{"formula": "Mg2YGe2", "sg": "I4/mmm", "case": "point defect La_Y, 1/5 substitution", "xc": "r2SCAN+SOC", "ΔE_sub [eV]": -0.56}
{"formula": "theta-Al2O3", "case": "point defect Sc_Al (6-fold site), 1/24 substitution", "xc": "HSE06", "ΔE_sub [eV]": -1.00}
{"formula": "Ti8C5", "sg": "R-3m", "case": "Rh substituting for Ti (3-fold site), 1 in 16", "xc": "LDA", "remark": "doubtful: it includes the strain energy of another functional's geometry", "ΔE_sub [eV]": 0.97}
{"formula": "NbAs2", "sg": "C2/m", "case": "point defect Cu_As (8-fold site), 1/24 substitution", "xc": "PBEsol", "ΔE_sub [eV]": 2.57}
{"formula": "Ca3HfPd4", "sg": "P4/mmm", "case": "point defect Zr_Hf, 1/4 substitution", "xc": "LDA", "remark": "doubtful: it includes the strain energy of another functional's geometry", "ΔE_sub [eV]": 0.08}
{"formula": "chalcopyrite AgGaS2", "sg": "I-42d", "case": "point defect Sc_Ag, 1/16 substitution", "xc": "r2SCAN", "ΔE_sub [eV]": -0.71}
{"formula": "cubic Ti2C", "case": "point defect La_Ti, 1/32 substitution", "xc": "PBEsol", "ΔE_sub [eV]": 2.84}
{"formula": "Mg2CdZnS4", "sg": "I-42m", "case": "Hg substituting for Cd, 1 in 5", "xc": "HSE06", "ΔE_sub [eV]": 1.07}
{"formula": "KSb", "sg": "P2₁/c", "case": "substitutional Rb impurity at the K site (next to 2 K and 7 Sb), 1/16 substitution", "xc": "PBEsol", "ΔE_sub [eV]": 0.03}
{"formula": "KLaSiS4", "sg": "P21", "case": "point defect Sr_K, 1/4 substitution", "xc": "PET-OMat-S (machine-learned potential)", "ΔE_sub [eV]": -0.67}
{"formula": "ordered AgCl0.75Br0.25", "sg": "I-42m", "case": "point defect Se_Cl (site 2 of 2), 1/12 substitution", "xc": "PBEsol", "ΔE_sub [eV]": 1.36}
{"formula": "Mn6CN2", "sg": "P-31m", "case": "point defect Cl_N, 1/6 substitution", "xc": "LDA", "remark": "doubtful: it includes the strain energy of another functional's geometry", "ΔE_sub [eV]": 6.48}
{"formula": "Mn6FeGaN2", "sg": "Fm-3m", "case": "point defect O_N, 1/8 substitution", "xc": "r2SCAN", "ΔE_sub [eV]": -1.25}
{"formula": "SnSb4Te7", "sg": "P-3m1", "case": "point defect Ge_Sb (site 1 of 2), 1/12 substitution", "xc": "r2SCAN+rVV10", "remark": "doubtful", "ΔE_sub [eV]": 0.21}
{"formula": "V4Rh4Co", "sg": "I4/mmm", "case": "point defect Pd_Rh, 1/12 substitution", "xc": "PBEsol", "ΔE_sub [eV]": 0.51}
{"formula": "Zr5In", "sg": "P-62m", "case": "point defect Mo_Zr (next to 2 In and 10 Zr), 1/30 substitution", "xc": "MACE-MPA-0 (machine-learned potential)", "ΔE_sub [eV]": 0.70}
{"formula": "TaNb2WS8", "sg": "Pmm2", "case": "point defect Br_S (next to 1 Nb and 2 Ta), 1/16 substitution", "xc": "optB88-vdW", "remark": "doubtful: it includes the strain energy of another functional's geometry", "ΔE_sub [eV]": -0.34}
{"formula": "HfTiTa2Ge2", "sg": "I4mm", "case": "point defect Nb_Ta, 1/10 substitution", "xc": "PET-MAD-S 1.6 (machine-learned potential)", "ΔE_sub [eV]": -0.21}
{"formula": "ZrSe2", "sg": "P63/mmc", "case": "point defect P_Se (site 2 of 2), 1/24 substitution", "xc": "r2SCAN+D3(BJ)-ATM", "ΔE_sub [eV]": 1.57}
{"formula": "Ag2GaAlSe4", "sg": "I-4", "case": "point defect Zn_Al, 1/4 substitution", "xc": "PET-OMat-S (machine-learned potential)", "ΔE_sub [eV]": 0.94}
{"formula": "ordered ZrSb0.5P0.5", "sg": "P63/mmc", "case": "point defect Sc_Zr, 1/16 substitution", "xc": "PET-OMat-S (machine-learned potential)", "ΔE_sub [eV]": -0.17}
{"formula": "Hg2ZnTe3", "sg": "P3m1", "case": "point defect Li_Hg (site 1 of 2), 1/8 substitution", "xc": "r2SCAN", "ΔE_sub [eV]": -1.08}
{"formula": "Ni8In2P", "sg": "P4/mmm", "case": "point defect As_P, 1/4 substitution", "xc": "PBEsol", "ΔE_sub [eV]": 1.22}
{"formula": "Pd2Au3Cu", "sg": "C2/m", "case": "point defect Cd_Pd (site 1 of 3), 1/12 substitution", "xc": "vdW-DF3-opt2", "remark": "doubtful: it includes the strain energy of another functional's geometry", "ΔE_sub [eV]": -0.65}